Within PBEsol ΔSCF on r²SCAN+rVV10 geometries, a C atom (in a molecule with no bond to the surface; bonded to 2 H and 2 C; 1.3 Å below the adsorbate-free surface's top heavy atom) of intact adsorbed BuSH on amorphous SiO2 surface at a coverage of 4.1 OH per nm² (coverage 0.69 per nm²) (remark: its lab check passed, but had no case like this; one small patch, and a learned potential made the glass; the surface is metastable, as it has a lower form) is found to have a core-level C 1s binding energy (from the vacuum level of the adsorbate-free surface, calibrated to one measured line) of 289.86 eV.